Calculated properties

DFT (r2SCAN) run on La2Pt3AuGa4 (No. 115) finished: width of the hyperbolic frequency range = 0.00 eV, avg. Im ε_inter for λ from 800 to 2500 nm = 43
DFT (r2SCAN) run on CaPd4Al8 (No. 139) finished: minimum Pd–Al interatomic distance = 2.59 Å, shortest Al–Al distance = 2.67 Å, minimum Ca–Al interatomic distance = 3.07 Å
DFT (r2SCAN) run on Ca2Au5Al2 (No. 123) finished: unscreened Drude plasma energy = 5.89 eV, minimum unscreened plasma energy over polarizations = 4.71 eV, energy of the lowest plasmon mode = 11.40 eV, plasmonic figure of merit −ε′/ε″ at 633 nm = 0.82, solar absorptance at zero transmittance = 27 %, visible transmittance T_vis at a film thickness of 10 nm = 29 %
DFT (r2SCAN) run on AgCrHfS4 (Imma) finished: bulk modulus B0 = 82 GPa
r2SCAN+U run on Tl2NiInF6 (Fm-3m) finished: mean Tl Bader volume = 26.5 Å^3, mean Ni Bader volume = 8.8 Å^3, mean In Bader volume = 14.6 Å^3, mean F Bader volume = 13.4 Å^3
DFT (r2SCAN) run on Mg5In (No. 38) finished: shortest Mg–Mg distance = 3.14 Å, minimum Mg–In interatomic distance = 3.15 Å
DFT (r2SCAN) run on Ba2Pd4Sn3 (No. 64) finished: density of electronic states at εF = 0.55 per eV per atom
DFT (r2SCAN) run on Y2Pd3GaAl4 (No. 115) (remark: metallic, and in good metals electrons carry most of the heat) finished: K/G = 4.17, longitudinal wave velocity = 4.87 km s⁻¹, transverse sound velocity = 2.08 km s⁻¹, Debye sound velocity vD = 2.35 km s⁻¹, Debye temperature θD = 264 K, theoretical minimum κL = 0.72 W m-1 K-1
DFT (r2SCAN) run on Ba2Zn3InGa4 (No. 115) finished: elastic tensor component C11 = 94.3 GPa, elastic tensor component C12 = 19.9 GPa, elastic tensor component C13 = 38.9 GPa, elastic tensor component C33 = 84.1 GPa, elastic tensor component C44 = 44.9 GPa, elastic tensor component C66 = 30.7 GPa
DFT (r2SCAN) run on CeRhTe (No. 216) finished: theoretical direct band gap = 0.45 eV, theoretical band gap including spin-orbit coupling = 0.31 eV
r2SCAN+rVV10 run on CaLaAgTe2Se (No. 63) finished: electron effective mass along a = 0.47 mₑ, electron effective mass me* along the c direction = 1.2 mₑ, electron effective mass along b = 1.3 mₑ
r2SCAN+U+rVV10 run on WHCl6 (No. 2) finished: V/N = 22.8 Å³/atom
DFT (r2SCAN) run on LaAgAl2Si (No. 107) finished: density of electronic states at εF = 0.35 per eV per atom
DFT (r2SCAN) run on Ni12AlGe3 (P4/mmm) finished: electric field gradient Vzz at Al = -0.06 ×10²¹ V/m², quadrupole asymmetry parameter for aluminum = 0.00, unsigned quadrupole coupling constant (QCC) of Al = 0.203 MHz, highest-frequency Al NQR line = 0.061 MHz
DFT (r2SCAN) run on P3TeO9 (No. 9) finished: unsigned on-site spin magnetic moment (Te, w/ SOC) = 0.19 Bohr magnetons, net spin magnetic moment including spin–orbit interaction = 0.99 μB per formula unit
DFT (r2SCAN) run on TaNb6Bi (Pm-3) finished: enthalpy of formation = -0.05 eV/atom